| crystal | symmetry | method | remark | adsorption energy of HCOO by r2SCAN [eV] |
|---|---|---|---|---|
| Ag7Ga6Te13 | C2221 | r2SCAN meta-GGA | −1.16 eV on another face | -0.46 |